Computed values

Calculations on an O atom (bonded to 3 Ga and 1 Zn; 3.76 Å from the defect) at interstitial H (charge -1; as a hydroxyl; nearest metals Zn at 2.2 Å, Ga at 2.2 Å, In at 2.7 Å, Zn at 2.8 Å and Ga at 3.1 Å) in non-crystalline In–Ga–Zn oxide with [In]:[Ga]:[Zn] = 1:2:1 with LAK on r2SCAN geometries (remark: such values missed their lab check; a learned potential made the glass; metals trap two of the electrons, and in HSE06 such forms are almost never as stable as charge +1) yield a nuclear quadrupole coupling constant C_Q of ¹⁷O of 3.38 MHz. With r2SCAN on HSE06 geometries, we obtain for Mg at the Hf position complexed with C at the O position in baddeleyite-type HfO₂ (charge -1, spin 1/2, on the O site with 3 Hf at a mean 2.08 Å, about C1 symmetry, nucleus: C with 1 O at 1.39 Å, 2 Hf at 2.21 to 2.47 Å and 1 Mg at 2.34 Å, part of the defect and with the most spin) (remark: this charge is never the stable one) a N↑ − N↓ in the atom's Voronoi cell of 0.646 electrons. With HSE06, we obtain for interstitial Al in wurtzite AlN (P63mc) (net spin 1 μB at charge +2 and 0 μB at charge +1) (remark: one charge is never the lowest (negative U); such energies were too low in their lab check) a classical (Franck-Condon) emission energy for radiative electron capture at charge +2 of 0.84 eV, an E_opt (vertical), electron photoionization to the conduction band from charge +1 of 3.41 eV, a vertical emission energy for recombination of a valence band hole with the defect in charge state +1 of 2.19 eV and an E_abs for hole photoemission to the valence band from q = +2 (vertical) of 4.75 eV. Calculations on HCOOH* + O* → HCOO* + OH* on Ru(0001) (5.9 O/nm² precoverage) (surface cell area 1.02 nm²) with rev-vdW-DF2 (remark: not checked against measurements) yield a reaction energy E_rxn, non-interacting separate adsorbates of -0.32 eV. With r2SCAN with a full core hole, we obtain for an O atom (neighbours Ga at 1.82 Å (which has 4 O), In at 2.11 Å (6 O), In at 2.22 Å (6 O)) in non-crystalline In–Ga–Zn oxide with [In]:[Ga]:[Zn] = 3:2:1 (quenched structure 7, no defects, broadening of 1 eV, energy axis shifted so the ZnO peak matches experiment) (remark: not checked against measurements; a learned potential made the glass) an O K-edge absorption cross section at the 1st of 3 peaks of 1.07 Mb, an oxygen K-edge photoabsorption cross section at peak 2 of 3 of 0.79 Mb and a peak absorption cross section σ_peak at the oxygen K edge (3rd peak out of 3) of 0.39 Mb. Calculations on Rh at the Mg position in tetragonal ordered Mg₀.₅Zn₀.₅Se (#115) (ordered alloy, under the most favorable growth conditions for the defect, Δμ_Rh = -0.05 eV and Δμ_Mg = -2.11 eV relative to the elemental phases) with r2SCAN+rVV10 with HSE06 band edges (remark: not checked against measurements) yield a charge-state +2 formation energy (E_F at the VB maximum) of 0.61 eV, a charge-state +1 formation energy (E_F at the VB maximum) of 0.91 eV, a charge-state 0 formation energy (E_F at the VB maximum) of 1.71 eV, a charge-state -1 formation energy (E_F at the VB maximum) of 4.03 eV, a charge-state -2 formation energy (E_F at the VB maximum) of 7.25 eV and an E_form (E_F at midgap) of 1.71 eV. Calculations on the gas-phase ion-pair formation e⁻ + Y(NMe2)3 → Y(NMe2)2⁺ + NMe2⁻ + e⁻ with ωB97M-V//ωB97X-D3(BJ) (remark: not checked against measurements) yield a thermochemical threshold at 0 K of 8.22 eV. With r2SCAN+rVV10, we obtain for the reaction NH3(g) + H* → NH2* + H2(g) (exchange with a surface group; the two bonds swap partners) at a surface Si atom on H-covered 4H-SiC(11-20) (1.07 nm² cell) (remark: its k-points omit Γ, so the gap may be too wide) a post-reaction slab LUMO (vs. vacuum, any volatile product removed) of -1.39 eV. Calculations on the reaction SiH3SiH* → SiH3* + SiH* on Mo/Si-terminated tetragonal MoSi2(110) with r2SCAN+rVV10//rev-vdW-DF2 (remark: not checked against measurements) yield a reaction energy E_rxn, non-interacting separate adsorbates of 0.12 eV. With r2SCAN+rVV10//rev-vdW-DF2, we obtain for NiN adsorbate on NiAl(100), Al-terminated (remark: the same calculation in rev-vdW-DF2 missed its lab check) a formation energy referenced to solid Ni and gas-phase NH₃ and H₂ of 0.37 eV. Calculations on interstitial Cu at the perfect basal screw dislocation in GaN (P63mc) (Burgers vector 1/3⟨11-20⟩, line along ⟨11-20⟩, core structure: shuffle set, in the middle of a six-membered ring, one defect per 12.7 Å of line) with HSE06 on r2SCAN geometries (remark: the same calculation in r2SCAN missed its lab check in Si; the core shifts or is rebuilt, so it depends on the defects' spacing) yield a defect–dislocation binding energy for q = +1, positive for attraction of 1.84 eV. Calculations on an In atom (bonded to 6 O at 2.15 to 2.36 Å) in non-crystalline In–Ga–Zn oxide with [In]:[Ga]:[Zn] = 2:1:3 (defect-free, melt-quenched sample 4) with r²SCAN (remark: such values missed their lab check, which had only other elements; a learned potential made the glass) yield a C_Q(¹¹⁵In) of 192 MHz and an electric-field-gradient (EFG) asymmetry η of 0.62. With LAK on r2SCAN geometries, we obtain for an In atom (bonded to 5 O; to 6 O without the defect; 2.48 Å from the defect) at an O vacancy holding one H (charge -1; as H on metal; the missing O was bonded to 3 In; nearest metals In at 1.7 Å, In at 2.3 Å, In at 2.5 Å, In at 3.0 Å and In at 3.0 Å) in amorphous InZnO_x (In/Zn = 2/1) (remark: such values missed their lab check, which had only other elements; a learned potential made the glass; the structure isn't a minimum in HSE06; it may ionize in a larger cell; metals trap two of the electrons, and in HSE06 such forms are almost never as stable as charge +1) a C_Q(¹¹⁵In) of -299 MHz. Calculations on the reaction Ni(EtCp)2(g) + 14 H2O2(g) → Ni(s) + 14 CO2(g) + 23 H2(g) with ωB97M(2) with measured sublimation enthalpies (remark: the same calculation in ωB97M-V missed its lab check) yield a reaction enthalpy at 298 K of -39.01 eV. With r2SCAN+rVV10, we obtain for the reaction La-O + CH3OH → La-OCH3 + H-O of one molecule with one La-O bond in La₂Si₂O₇ in non-crystalline form (at one 2.16 Å bond picked for a low transition state and for a low product, with the attacked La bonded to 6 O, and the leaving O to 3 La at angles of 127° and 138° to the bond, with the molecule beside it, before it reacts) (remark: a learned potential made the glass; other bonds change too; the starting state may be no true minimum) a r(La_attacked–O_leaving) of 2.19 angstrom, an internuclear distance r between the attacked lanthanum and the oxygen of the attacking molecule of 2.63 angstrom, a separation of the migrating hydrogen from the molecule-derived oxygen of 1.01 angstrom and an O(leaving)–H(transferred) distance of 2.95 angstrom. Calculations on Mn at the Ga position in cubic ordered Ga₀.₇₅Al₀.₂₅P (#215) (ordered structure, atoms exchanged with the bulk elements) with HSE06 (remark: a hybrid suits this metal reservoir poorly; not checked against measurements) yield an E_form (E_F at midgap) of 0.03 eV, an equilibrium charge state for a mid-gap Fermi level of -1 e, a charge-state +1 formation energy (E_F at the VB maximum) of 0.75 eV, a charge-state 0 formation energy (E_F at the VB maximum) of 0.76 eV and a charge-state -1 formation energy (E_F at the VB maximum) of 1.17 eV.